| Compound | System | Functional | Remark | Result |
|---|---|---|---|---|
| bond-breaking step SiCl2* → SiCl* + Cl* on silicon-precovered ruthenium (0001), 15.7 Si nm⁻² | periodic surface cell of 1.02 square nanometres | rev-vdW-DF2 | this method missed its lab check on clean surfaces' barriers; the layer is metastable | activation energy from the adsorbed reactant 0.28 eV; Ea,rev (from separately adsorbed products) 0.47 eV; transition-state level on the energy profile, with the gas-phase reactant as zero -1.86 eV; transition-state destabilisation relative to the clean surface, both energies referenced to the gas (positive = less stable) 1.41 eV |
| bond scission in Mo(HCl)N* to give MoN* and HCl* on a β-Mo2N(001) slab terminated by Mo and N atoms | - | optB88-vdW//rev-vdW-DF2 | the same calculation in rev-vdW-DF2 missed its lab check | activation energy from the adsorbed reactant 0.31 eV |